Crystal & Case & Theory & Remark & Pd 3d5/2 BE (vs. E$_{F}$, one-point calibration to experiment) [eV] & Pd 3d5/2 core-level shift with respect to the substrate line [eV] \\
\hline
pristine palladium (111) substrate & surface Pd atom (bonded to 9 Pd, and to 2 C of the adsorbate; 0.2 Å above the adsorbate-free surface's top heavy atom) beside intact adsorbed hexafluoroacetylacetone (enol), adsorption density 0.95 nm⁻² & PBEsol ΔSCF on r2SCAN+rVV10 geometries & its lab check passed, but had no case like this & 335.81 & 0.72 \\